Computed values

compound; case; functional; remark; result
loss of one H atom from adsorbed CH3C(CH)CH3 to the Ru(0001) surface, leaving CH3C(C)CH3* and H*; -; r2SCAN+rVV10//rev-vdW-DF2; the same calculation in rev-vdW-DF2 missed its lab check; activation barrier relative to the adsorbed reactant 0.11 eV
oxygen vacancy in amorphous In–Zn–O (In:Zn = 1:5); 150-atom model no. 4; HSE06 (relaxed in HSE06) + transition-state theory with r2SCAN prefactors; "a learned potential made the glass; not checked against measurements; the highest saddle's energy is only estimated"; "activation energy of diffusion for the defect in the +2 charge state, 100–400 °C 1.21 eV; Arrhenius pre-exponential of the diffusivity as log10(D_0 in cm²/s), q = +2, T = 100–400 °C -0.9"